Simulation summary

| Formula | Functional | Remark | Result |
|---|---|---|---|
| LaAlO3/LaGaO3 heterojunction, pseudomorphic on LaAlO3(001) | a dielectric-dependent hybrid + SOC | - | valence band offset ΔE_v (positive if lower in the second layer) -0.139 eV; calculated band gap of the first layer 5.680 eV; calculated band gap of the second layer 5.348 eV |
| interface between amorphous Ti0.6Zn0.4O1.37N0.15 and GaN | dielectric-dependent PBE0 | a learned potential made the glass | calculated energy gap of the insulator 4.291 eV |
| hexagonal AuSn(10-11)/hexagonal CdS(10-10) contact | r2SCAN+rVV10 with HSE06 band edges | this method failed a lab check: a barrier's change between two metals on one substrate | n-type SBH 0.72 eV; p-type SBH 1.47 eV |
| ScSi contact to Si(100), with interfacial Zn | r2SCAN with HSE06 band edges | this method failed its lab check | n-type SBH 0.45 eV; p-type SBH 0.67 eV |
| rock-salt TbTe(100)/tetragonal ZrO2(101) contact | r2SCAN+rVV10 with HSE06 band edges | this method failed a lab check: a barrier's change between two metals on one substrate; 4f levels left out | n-type SBH 0.81 eV; p-type SBH 4.88 eV |
| Ti3Ga on Si(110) | r2SCAN with HSE06 band edges | this method failed its lab check | n-type SBH 0.26 eV; p-type SBH 0.85 eV |
| CoAl(110) on NaF(001) (rock salt structure) | r2SCAN+rVV10 | this method failed a lab check: a work of adhesion's change between two substrates | separation work 0.38 J m-2; work of adhesion (limited to the metal's work of cohesion) 0.38 J m-2; equilibrium contact angle 149 ° |
| Im-3 IrAs3(110) on Fm-3m BaF2(110) | r2SCAN+rVV10 with HSE06 band edges | - | valence band offset ΔE_v (positive if lower in the substrate) 5.95 eV; conduction band offset ΔE_c (positive if lower in the substrate) -2.16 eV |
| interface between amorphous Hf0.9La0.1O1.67N0.19 and GaN | dielectric-dependent PBE0 | a learned potential made the glass | calculated energy gap of the insulator 5.103 eV |
| Fm-3m InTe(100) on P63/mmc Zr2N2S(0001) | r2SCAN+rVV10 with HSE06 band edges | this method failed a lab check: a barrier's change between two metals on one substrate | n-type SBH 0.24 eV; p-type SBH 1.19 eV |
| NbB contact to InAlP2(001) | r2SCAN with HSE06 band edges | this method failed its lab check | n-type SBH 1.10 eV; p-type SBH 1.14 eV |
| CoSi2 contact to Si(110), with interfacial Sb | r2SCAN with HSE06 band edges | this method failed its lab check | n-type SBH 0.32 eV; p-type SBH 0.79 eV |